At the LAK on r2SCAN geometries level, an O atom (bonded to 2 In and 2 Zn; 2.68 Å from the defect) at interstitial H (charge -1; as H on metal; nearest metals Zn at 1.7 Å, In at 1.8 Å, Zn at 2.8 Å, In at 2.8 Å and Ga at 2.9 Å) in amorphous InGaZnO₄ (remark: such values missed their lab check; a learned potential made the glass; usually not the lowest form at this charge) shows a quadrupole coupling C_Q of ¹⁷O of 3.26 MHz.
At the HSE06 level, a vacancy of S beside a vacancy of S across the layer in free-standing monolayer GeS (puckered) shows a most stable charge with Fermi level in mid gap of 0.00 e, a highest stable charge of 1 e and a lowest stable charge of -2 e.
At the r2SCAN+rVV10 level, the reaction TiCl4 → TiCl3* + Cl* (with one of the surface's OH pulled off it and onto the Ti, so that the unit has no bond to the surface) on Cu₂O(100) with 5.6 bridging OH/nm² (model of native copper oxide) (1.43 nm² supercell) shows a Bader charge of the reacting Cu atom at the transition state of 0.50 e, a Bader charge of the reacting O atom at the transition state of -1.19 e, a Bader charge of the reacting Ti atom at the transition state of 2.11 e and a Bader charge of the reacting Cl atom at the transition state of -0.61 e.
At the scalar-relativistic ωB97M-V level, an isolated Fe⁰–Se⁰ atom pair (state: lowest found, energy reference: free atoms) (remark: not checked against measurements) shows an interaction energy (0.6 Å apart) of 792.6 eV, an interaction energy (0.7 Å apart) of 469.8 eV, an interaction energy (0.8 Å apart) of 281.7 eV, an interaction energy (0.9 Å apart) of 170.3 eV, an interaction energy (1 Å apart) of 103.1 eV and an interaction energy (1.1 Å apart) of 64.02 eV.